First-principles data

Crystal & Symmetry & Functional & Density of states within about 0.2 eV of the Fermi level [states/eV per atom] \\
\hline
SrAuBi & I4$_1$md, no. 109 & HISS+SOC & 0.230 \\
Ti$_2$NiZn$_5$ & I4/mmm, no. 139 & AM05 & 0.703 \\